LiScBi$_2$O$_6$ (R3)
functional: PBEsol
remark: doubtful
static dielectric constant: 23.9

Na$_5$NpO$_6$ (C2/m), +2.25% (100) biaxial strain
functional: PBEsol
static dielectric constant: 14.7